DFT results

At the LAK on r²SCAN geometries level, a Zn atom (bonded to 4 O; 3.48 Å from the defect) at interstitial H (charge -1; as H on metal; nearest metals Zn at 1.7 Å, Zn at 1.8 Å, Ga at 3.0 Å, Ga at 3.0 Å and Zn at 3.2 Å) in InGaZnO4 (amorphous) (remark: such values missed their lab check; a learned potential made the glass; usually not the lowest form at this charge) shows a quadrupole coupling C_Q of ⁶⁷Zn of -19.2 MHz. At the DFT (r2SCAN) level, interstitial P in cubic Sc2O3 (Ia-3) shows a Bader charge of the P atom (defect charge +5) of 3.89 e, a Bader charge of the P atom (defect charge +3) of 2.31 e, a Bader charge of the P atom (defect charge +1) of 0.95 e and a Bader charge of the P atom (defect charge -1) of -0.27 e. According to transition-state theory on HSE06-D3(BJ)//r²SCAN+rVV10, the reaction H* + H* → H2(g) (recombinative desorption) at neighbouring atoms of two dimers in one row (Si-H and Si-H) on otherwise clean Si(001)-2×1 with one Sb atom at the nearest like top-layer site not bonded to the site (2.36 nm² cell) (remark: r2SCAN+rVV10 missed its lab check on barriers; a bare dimer is flat rather than buckled in some state) has a log10 of the rate constant of crossing the barrier in s⁻¹ (400 °C) of -2.4, a log10 of the rate constant of crossing the barrier in s⁻¹ (600 °C) of 1.4, a log10 of the rate constant of crossing the barrier in s⁻¹ (800 °C) of 3.8 and a log10 of the rate constant of crossing the barrier in s⁻¹ (1000 °C) of 5.4. According to PBE0-D3(BJ), gaseous Ir(acac)3 (acac: acetylacetonate) has a Ir-O distance (centre to ligand) of 2.001 Å, an intrinsic atomic orbital charge on the central Ir of 1.28 e and a Bader charge on the central Ir of 1.66 e. According to B2GP-PLYP-D3(BJ)//ωB97X-D3(BJ), dissociative ionization of gaseous Cr(CO)2 by electron impact to give Cr(CO) + CO⁺ + 2 e⁻ (remark: not checked against measurements) has a thermochemical threshold energy at 0 K of 14.46 eV. At the hybrid DFT (HSE06) level, a Fe atom occupying an In lattice site (Fe_In) in bixbyite In2O3 (No. 206) (in its lowest form at each charge) (remark: the supercell may bias an open shell's anisotropy; not checked against measurements) shows a lowest principal value of the elastic dipole (positive if it expands the crystal) (charge +1, Fermi level at the valence band top) of -12.1 eV, a middle principal value of the elastic dipole (positive if it expands the crystal) (charge +1, Fermi level at the valence band top) of -8.2 eV and a highest principal value of the elastic dipole (positive if it expands the crystal) (charge +1, Fermi level at the valence band top) of -4.3 eV. At the B3LYP-D4/C-PCM level, the aqueous cleavage of the Ga-O bond of [Ga(OH)3-OSi(OH)3]⁻ (a cluster model of a silicate of Ga) by H3PO4 (3 further explicit waters, etchant at 1 mol/L, a path on which the metal first binds the new group) (remark: this method missed its lab check; the metal has fewer neighbors than in many solids, so may react far more easily than its film; the metal may hold too few waters; ωB97M-V's barriers on metals are below measured ones; forms with a further bridge, which can be much lower, were left out) shows a Gibbs energy rise at 25 °C (between the two points that set ωB97M-V's barrier) of 27.2 kJ/mol. According to LC-ωPBE-D3(BJ)/SMD//B3LYP-D4 with no outer waters, the aqueous conversion of [Zr(O2)(OH)3(H2O)]⁻ (roughly trigonal prismatic, singlet, ligand bound by 2 O) to [Zr(HO2)(OH)4]⁻ (trigonal prismatic, singlet, ligand bound by 1 O and 1 OH, protonated at coordinated O) (balanced by liquid water; ligand, in any protonation state: peroxide) (remark: not checked against measurements) has a standard Gibbs energy change at 25 °C of 13.0 kJ/mol.